Computed values

ωB97M-V//PBE0-D3(BJ) gives the gas-phase reaction Sn(vinyl)4 → Sn(vinyl)3 + vinyl (remark: not checked against measurements) a bond dissociation enthalpy at 298 K of 319.6 kJ/mol, a Gibbs energy of reaction at 298 K and 1 bar of 268 kJ/mol, a Gibbs energy of reaction at 500 K and 1 bar of 232 kJ/mol and a Gibbs energy of reaction at 700 K and 1 bar of 195 kJ/mol.
ωB97M(2)//PBE0-D3(BJ) predicts that the gas-phase reaction Ti(nPr)4 → Ti(nPr)3 + nPr has a bond dissociation enthalpy at 298 K of 255.5 kJ/mol.